DFT results

Calculations on SnTiS2Se2 (space group P3m1) (under an applied pressure of 2 GPa) with r2SCAN+rVV10 yield a unit cell dimension a of 3.597 Å, a length of lattice vector c of 23.28 Å, a D_calc of 4.947 g cm⁻³, a mean nearest-neighbour (NN) spacing of 2.533 Å, a minimum first-shell distance around S of 2.432 Å and a maximum first-shell S–neighbour separation r_max of 2.554 Å.
Calculations on W2MoGeC4 (space group P3m1) with DFT-r2SCAN yield a unit cell dimension a of 3.174 Å, a length of lattice vector c of 11.53 Å, a D_calc of 9.643 g cm⁻³, a mean nearest-neighbour (NN) spacing of 1.991 Å, a minimum first-shell distance around C of 1.945 Å and a maximum first-shell C–neighbour separation r_max of 2.094 Å.
With DFT-HSE06, we obtain for AlGa3S2Se4 (space group Cm) a unit cell dimension a of 13.30 Å, a lattice parameter b of 7.025 Å, a length of lattice vector c of 6.993 Å, a D_calc of 3.673 g cm⁻³, a mean nearest-neighbour (NN) spacing of 2.303 Å and an angle between the a and c axes of the conventional cell of 121.5 degrees.
With DFT-r2SCAN, we obtain for W2Si3C5 (space group P3m1) a unit cell dimension a of 3.093 Å, a length of lattice vector c of 13.72 Å, a D_calc of 7.482 g cm⁻³ and a mean nearest-neighbour (NN) spacing of 1.920 Å.
With DFT-r2SCAN, we obtain for HfTi4Mn (space group C2/m) (under biaxial strain of -1.2% in the (001) plane) a unit cell dimension a of 9.478 Å, a lattice parameter b of 4.421 Å, a length of lattice vector c of 5.529 Å, a D_calc of 7.188 g cm⁻³, a mean nearest-neighbour (NN) spacing of 2.535 Å and a minimum first-shell distance around Hf of 2.765 Å.
Calculations on V2Ir3In (space group P4/mmm) with DFT-r2SCAN yield a unit cell dimension a of 2.831 Å, a length of lattice vector c of 10.99 Å, a D_calc of 14.95 g cm⁻³ and a mean nearest-neighbour (NN) spacing of 2.643 Å.
With DFT-r2SCAN, we obtain for TiAgCu4 (space group F-43m) a unit cell dimension a of 6.810 Å, a D_calc of 8.622 g cm⁻³, a mean nearest-neighbour (NN) spacing of 2.546 Å, a minimum first-shell distance around Ti of 2.823 Å and a maximum first-shell Ti–neighbour separation r_max of 2.949 Å.
Calculations on NbWRu6Si4 (space group I4/mmm) (uniaxial strain ∥ [001]: +1%) with DFT-PBEsol yield a unit cell dimension a of 4.065 Å, a length of lattice vector c of 19.17 Å, a D_calc of 10.44 g cm⁻³, a mean nearest-neighbour (NN) spacing of 2.524 Å, a minimum first-shell distance around Nb of 2.774 Å and a maximum first-shell Nb–neighbour separation r_max of 3.269 Å.